Simulation summary

HSE06 run on ordered Hg0.2Zn0.8S0.2Te0.3Se0.5 (C2) (remark: doubtful: it includes the strain energy of another functional's geometry) finished: ΔE_mix vs. I-4m2 HgZn4SSe4 and I-4m2 HgZn4STe4 = 12.86 meV per atom
CAM-B3LYP run on ordered Hg0.2Zn0.8S0.2Te0.5Se0.3 (C2) (remark: doubtful: it includes the strain energy of another functional's geometry) finished: ΔE_mix vs. I-4m2 HgZn4SSe4 and I-4m2 HgZn4STe4 = 10.36 meV per atom